Crystal & Space group & System & Theory & Calculated direct gap E$_g$,dir [eV] \\
\hline
cubic RbPbI3 & Pm-3m & on the lattice of CsPbI3 & PBEsol0 & 2.486 \\
AlIn$_5$P$_6$ & P$\bar{4}$m2 & uniaxially strained by -2.4% along [001] & WC & 0.854 \\